Calculated properties

Compound & Symmetry & System & expt. & Functional & Remark & Result \\
\hline
Lu3ZrO & Pm-3m & - & - & DFT (LDA) & - & mean density of states in a window of roughly ±0.2 eV centred on E_F 1.092 states/eV per atom \\
MgY2In & Fm-3m & - & - & r2SCAN-L & - & mean density of states in a window of roughly ±0.2 eV centred on E_F 0.689 states/eV per atom; average Fermi velocity 3.100 10⁵ m/s \\
Li2Al & Cmcm & - & - & OFR2 & - & mean density of states in a window of roughly ±0.2 eV centred on E_F 0.255 states/eV per atom \\
ScSnTe & P4/nmm & at 1 GPa & - & DFT (PBEsol) & - & mean density of states in a window of roughly ±0.2 eV centred on E_F 0.495 states/eV per atom \\
SbSeO & I4/mmm & using the SbSO cell parameters & - & hybrid DFT (HSE06) & - & mean density of states in a window of roughly ±0.2 eV centred on E_F 0.056 states/eV per atom \\
TiPd2Sn & P4/mmm & - & - & TM & - & mean density of states in a window of roughly ±0.2 eV centred on E_F 0.343 states/eV per atom; average Fermi velocity 5.227 10⁵ m/s \\
alpha-Ti & P63/mmc & - & - & TM & - & mean density of states in a window of roughly ±0.2 eV centred on E_F 1.036 states/eV per atom; average Fermi velocity 2.863 10⁵ m/s \\
Ga3AlN3Sb & Cm & - & - & r2SCAN+D4 & - & mean density of states in a window of roughly ±0.2 eV centred on E_F 0.026 states/eV per atom \\
HfZrMoRh & F-43m & - & - & r2SCAN+rVV10 & - & mean density of states in a window of roughly ±0.2 eV centred on E_F 0.768 states/eV per atom; average Fermi velocity 4.184 10⁵ m/s \\
ZrPdAuZn & F-43m & - & - & HSEsol & - & mean density of states in a window of roughly ±0.2 eV centred on E_F 0.511 states/eV per atom; average Fermi velocity 6.043 10⁵ m/s \\
SrScSb & I4/mmm & - & - & hybrid DFT (HSE06) & - & mean density of states in a window of roughly ±0.2 eV centred on E_F 0.873 states/eV per atom; modulus of rigidity (Hill average) 27.78 GPa; Hill-averaged Young's modulus 69.57 GPa; elastic stiffness coefficient c11 87.62 GPa; elastic stiffness coefficient c12 33.39 GPa; elastic stiffness coefficient c13 22.29 GPa \\
VCu & Cmmm & - & - & DFT (PBEsol) & - & mean density of states in a window of roughly ±0.2 eV centred on E_F 1.096 states/eV per atom; average Fermi velocity 2.723 10⁵ m/s; unscreened plasma energy averaged over polarisation directions 4.952 eV; ρ × λ (directional average) 6.868 10⁻¹⁶ Ω m² \\
fluorite-type CoSi2 & Fm-3m & +1% biaxial strain in the (110) plane & unstrained CoSi2 (Fm-3m): plasma energy = 5.8 eV (optical) & r2SCAN+rVV10 & - & mean density of states in a window of roughly ±0.2 eV centred on E_F 0.327 states/eV per atom; average Fermi velocity 7.735 10⁵ m/s; unscreened plasma energy averaged over polarisation directions 6.518 eV; ρ × λ (directional average) 9.364 10⁻¹⁶ Ω m²; E(ε) − E(0) 2.597 meV per atom; average in-plane normal stress (+ tensile, − compressive) 3.218 GPa \\
Ta4WV & P4/mmm & - & - & r2SCAN+rVV10 & - & mean density of states in a window of roughly ±0.2 eV centred on E_F 1.158 states/eV per atom \\
MgPt5 & Cmmm & +0.75% uniaxial strain parallel to [100] & - & DFT (PBEsol) & - & mean density of states in a window of roughly ±0.2 eV centred on E_F 0.791 states/eV per atom; E(ε) − E(0) 0.460 meV per atom; uniaxial stress (+ tensile, − compressive) 1.458 GPa \\
ScNi4Ga & F-43m & - & - & DFT (LDA) & - & mean density of states in a window of roughly ±0.2 eV centred on E_F 0.717 states/eV per atom \\
Ba3Mn2O5 & Immm & on the lattice of Ba3Cu2O5 & - & hybrid DFT (HSE06) & - & mean density of states in a window of roughly ±0.2 eV centred on E_F 0.102 states/eV per atom; spin polarization ratio near the Fermi energy -7.49 %; maximum spin magnetic moment on a single atom 3.483 μ_B \\
ordered Hf0.5Zr0.5VGe & I4mm & using the HfZrNb2Ge2 cell parameters & - & HISS & - & mean density of states in a window of roughly ±0.2 eV centred on E_F 0.413 states/eV per atom \\
Sc2ZnPd & Fm-3m & - & - & DFT (r2SCAN) & - & mean density of states in a window of roughly ±0.2 eV centred on E_F 0.590 states/eV per atom; average Fermi velocity 5.341 10⁵ m/s; unscreened plasma energy averaged over polarisation directions 5.047 eV; ρ × λ (directional average) 11.05 10⁻¹⁶ Ω m² \\
HfNb2N & P4/nmm & biaxially strained by +2% in the (001) plane & - & OFR2 & doubtful: the average over energy may be far from the value at the Fermi level itself, and can even change the other way & mean density of states in a window of roughly ±0.2 eV centred on E_F 0.682 states/eV per atom \\
Nb2TiAu2 & I4/mmm & - & - & LAK & - & mean density of states in a window of roughly ±0.2 eV centred on E_F 0.930 states/eV per atom \\
PtPd2 & P-3m1 & biaxially strained by +1% in the (0001) plane & - & SCAN & - & mean density of states in a window of roughly ±0.2 eV centred on E_F 1.801 states/eV per atom; average Fermi velocity 3.169 10⁵ m/s; E(ε) − E(0) 2.877 meV per atom; average in-plane normal stress (+ tensile, − compressive) 3.099 GPa \\
ordered TiRh2Si0.5Ge0.5 & Cmmm & biaxially strained by -0.75% in the (001) plane & - & OFR2 & - & mean density of states in a window of roughly ±0.2 eV centred on E_F 0.404 states/eV per atom; E(ε) − E(0) 2.417 meV per atom; average in-plane normal stress (+ tensile, − compressive) -3.775 GPa \\
Zr4V2C3 & P31m & - & - & mBEEF & - & mean density of states in a window of roughly ±0.2 eV centred on E_F 0.980 states/eV per atom \\